Simulation summary

a mean-field microkinetic model on rev-vdW-DF2 (worse than guessing on published processes) gives a thermal MoI<sub>4</sub>/Si<sub>2</sub>Cl<sub>6</sub>/H<sub>2</sub> ALD process for MoSi<sub>2</sub> on the Si-terminated (10-11) face of hexagonal MoSi<sub>2</sub> (doses: 10 Pa for 2 s then 100 Pa for 10 s then 100 Pa for 10 s, with 5 s purges) (remark: this model missed its lab check; growth from the precursor alone may be false; saturation is unsure, as dense layers rebuild the surface; no growth of MoSi2, with solid MoI2 favoured; that may be false, as this functional puts deposition too far uphill; not yet steady) a net Mo growth per cycle (100 °C) of 0.027 atoms/nm² and a net Si growth per cycle (100 °C) of 0.00 atoms/nm².

a mean-field microkinetic model on rev-vdW-DF2 (worse than guessing on published processes) gives thermal-mode ALD Mo on Mo(111) (precursor: MoO<sub>2</sub>I<sub>2</sub>, co-reactant: HCOOH) (doses: 10 Pa for 2 s then 100 Pa for 10 s, with 5 s purges) (remark: this model missed its lab check; a real surface may go on oxidising; no growth of Mo, with solid MoO2 favoured; that may be false, as this functional puts deposition too far uphill; the precursor alone deposits more if its residues can form a compound) a net Mo growth per cycle (300 °C) of 0.00 atoms/nm² and a net Mo growth per cycle (400 °C) of 0.00 atoms/nm².